Compound	Space group	Case	Functional	Remark	Result
ZnAgPd2	P4/mmm	-	r²SCAN	-	density 10.69 g/cm³; mean distance to the nearest neighbour 2.648 Å; lattice constant a 2.952 Å; lattice constant c 6.882 Å; mean distance from the Pd site to its 13 nearest neighbours 2.811 Å
KRbNa2Cd2Te4	C222	-	GGA-PBEsol	-	computed band gap 0.96 eV
Cs2SeCl4Br2	I4/mmm	+3% biaxial (001) strain at constant perpendicular cell length	r²SCAN	without LO-TO splitting	highest zone-center phonon 257 cm-1
Sc2CsRbTe4	P-6m2	-	GGA-PBEsol	-	volume 33.6 Å³/atom
ZnCaSSe	P-4m2	-	GGA-PBEsol	doubtful	hole mass (harmonic mean over directions) 1.294 m_e
Al2Ti6O	P-3m1	-	GGA-PBEsol	-	volume 14.7 Å³/atom
ZnCd2Te3	P3m1	-0.5% (0001) biaxial strain	SCAN	-	computed band gap 0.94 eV
SnMoO4	P213	-	CHGNet 0.3.0 (machine-learned potential)	-	lowest optical phonon at the zone centre (negative if imaginary) -36.83 cm⁻¹
In2TlMn3Ti6	Cmmm	-	HSE	-	density of states within about 0.4 eV of the Fermi level 0.350 states/eV per atom
germanium(IV) sulfide	I-42d	uniaxial [110] strain of +1.2%	GGA-PBEsol	-	energy relative to the unstrained cell 0.175 meV/atom; uniaxial stress, positive in tension 0.205 GPa
Ruddlesden-Popper dibarium stannate	-	-0.8% (001) biaxial strain	r2SCAN+rVV10	-	computed band gap 3.51 eV
Cu2AgPt	P2/m	-	r²SCAN	-	computed band gap 0.00 eV